Computed values

At the r2SCAN+rVV10 level, bis(ethylcyclopentadienyl)ruthenium adsorbed on a full inhibitor layer of benzotriazole (bound by benzotriazole + OH* → C6H4N3* + H2O; 2.1 per nm²), less one molecule per cell, on OH-terminated amorphous SiO2 (4.1 OH nm⁻²) (A = 1.45 nm² per cell) (remark: a better pose may have been missed; one patch of a glass that a learned potential made; the reference layer relaxed to a lower form; the slab has a lower form) shows a d_min(H_molecule–O_surface) of 2.31 angstrom, a height of the precursor Ru atom above the topmost heavy atom of the undisturbed layer of 0.9 angstrom and a net Bader charge of the adsorbed molecule of 0.01 e.